[SevenNet-0 (machine-learned potential)] AuPb2Si2 in Aea2, no. 41: lowest ω_opt(Γ) (< 0 if imaginary) = 24.56 1/cm
[revPBE+D3(BJ)] NaAgO in Pnma, no. 62, P = 8 GPa: computed VBM–CBM gap = 0.0 eV
[PET-OMAD-S (machine-learned potential)] NbTi3C4 in Pmmm, no. 47, +1.2% equibiaxial strain in (001): strain energy per atom = 4.501 meV/atom, average in-plane normal stress (+ tensile, − compressive) = 5.745 GPa
[GFN1-xTB (tight binding)] Al5PAs3Sb in Imm2: volume = 22 Å3/atom
[DFT (LDA)] TaPt2S4Se2 in P-3m1 (remark: doubtful: it includes the strain energy of another functional's geometry): ΔEf = -0.7 eV atom⁻¹
[DFT (PBEsol)] ilmenite-type MnSnO3, shear strain of +2.25% between the [11-20] and [0001] directions (remark: not the ground state): net spin moment = 1.0 μB per atom
[DFT (r2SCAN)] Pd2Si in Fm-3m, no. 225 (remark: without LO-TO splitting): maximum zone-center phonon frequency (no LO-TO splitting) = 316 1/cm
[DFT (r2SCAN)] TiSeS in P-3m1, no. 164: average DOS within approximately ±0.2 eV of the Fermi level = 0.216 states/eV per atom
[DFT (PBE)] LaTiO2Te in P4/mmm: average DOS within approximately ±0.2 eV of the Fermi level = 0.446 states/eV per atom, degree of spin polarisation around EF = 7.50 %
[revTPSS] MgGeN2 in P21/c, no. 14, -2% equibiaxial strain in (010): electron effective mass = 0.24 m₀
[DFT (PBE)] KScHf2O6 in Amm2, no. 38: distance from K to its farthest first-shell neighbor = 3.654 Å
[EAM (force field)] CoPtNi2 in R-3m, no. 166: volume = 12 Å3/atom
[DFT (PBEsol)] ordered ZnS0.5Te0.5 in R3m, no. 160, +1.6% equibiaxial strain in (0001): computed VBM–CBM gap = 0.3 eV [experimental value: unstrained ZnS0.5Te0.5 (alloy): band gap = 2.36 eV]
[PBE0@PBE] Li8SnO6 in P63cm, no. 185: computed VBM–CBM gap = 5.0 eV
[PET-OMat-S (machine-learned potential)] CaHfNi4Si4 in C2/m, no. 12, uniaxial strain ε = -2% along [100]: strain energy per atom = 2.959 meV/atom, longitudinal stress in uniaxial tension (+) or compression (−) = -3.257 GPa
[BLYP] NaLiBa2As2 in P-62m, +3% biaxial strain in the (10-10) plane: directional harmonic mean hole mass ⟨1/mh*⟩⁻¹ = 0.288 m₀
[DFT (LDA)] ordered Zr0.5Hf0.5O2 in Pmmn, no. 59: electron effective mass = 0.84 m₀
[DFT (LDA)] Ag7CuNi4Sn4 in Pm, no. 6, +2% equibiaxial strain in (010): average DOS within approximately ±0.4 eV of the Fermi level = 0.456 states/eV per atom
[MACE-MPA-0 (machine-learned potential)] Cr3TiN in R-3m, no. 166 (remark: doubtful): Debye temperature derived from elastic moduli = 440.6 K
[DFT (PBE)] ordered Zr0.4Ti0.6N in C2/m, no. 12, uniaxial strain ε = +2.4% along [001]: distance from Zr to its farthest first-shell neighbor = 2.326 Å, mean lateral strain ε_lat = -0.621 %
[PBE+D3(BJ)] InGa3Te2Se2 in P3m1, no. 156, -4.5% equibiaxial strain in (0001): volume = 26 Å3/atom
[MACE-MPA-0 (machine-learned potential)] HfTiZr2S8 in C2/m: ΔEf = -1.4 eV atom⁻¹
[DFT (PBE)] β-Ti: a-axis length = 3.250 Å, mass per unit volume = 4.632 g/cc, ⟨dNN⟩ = 2.814 Å, shortest Ti nearest-neighbour distance = 2.814 Å, distance from Ti to its farthest first-shell neighbor = 2.814 Å [experimental value: a = 3.313 Å (β, bcc), density = 4.35 g/cm³ (β, bcc, high-temperature phase)]
[DFT (PBEsol)] Lu3AlN in Pm-3m, no. 221: volume = 19 Å3/atom